ZnBeS2 (space group Cm, #8) | r²SCAN | second-order elastic constant C11 157 GPa | second-order elastic constant C12 45.1 GPa | second-order elastic constant C13 58.8 GPa | second-order elastic constant C22 150 GPa | second-order elastic constant C23 55.9 GPa | second-order elastic constant C33 151 GPa